Simulation summary

Al in place of one Si atom 4.4 Å below the Si-terminated C54-TiSi2(111) surface, axes a < b < c / BEEF-vdW on rescaled rev-vdW-DF2 geometries (remark: the same calculation in rev-vdW-DF2 missed its lab check on pure metals; the clean surface is partly reconstructed) / substitution energy (Al taken from solid Al, Si returned to solid Si): 0.30 eV
I in place of one Ti atom 1.3 Å below the Al-terminated γ-TiAl(110) surface, indices of the four-atom cell, I relaxes off the site / BEEF-vdW on rescaled rev-vdW-DF2 geometries (remark: the same calculation in rev-vdW-DF2 missed its lab check on pure metals; metastable, as the impurity lies lower away from the site) / substitution energy (I taken from gaseous HI minus ½ H2, Ti returned to solid Ti): 0.87 eV / segregation energy (from the like site 4.2 Å deep, negative if this site is favored): -2.24 eV
substitutional Ta on one Si site 4.4 Å below the Si-terminated (112) surface of tetragonal WSi₂ / BEEF-vdW on rescaled rev-vdW-DF2 geometries (remark: the same calculation in rev-vdW-DF2 missed its lab check on pure metals) / substitution energy (Ta taken from solid Ta, Si returned to solid Si): 1.57 eV
Ti in place of one Si atom 3.0 Å below the Si-terminated NiSi2(111) surface / BEEF-vdW on rescaled rev-vdW-DF2 geometries (remark: the same calculation in rev-vdW-DF2 missed its lab check on pure metals) / substitution energy (Ti taken from solid Ti, Si returned to solid Si): -0.72 eV / segregation energy (from the like site 4.6 Å deep, negative if this site is favored): -0.21 eV